DFT results

## Ir(111) on top of NaTaO3(001) (orthorhombic perovskite type)
r2SCAN+rVV10 results
remark: this method failed a lab check: a work of adhesion's change between two substrates
reversible work per unit area to separate the interface into two free surfaces: 1.02 J m-2
work of adhesion Wad (at most 2γ_metal): 1.02 J m-2
contact angle (CA): 131 deg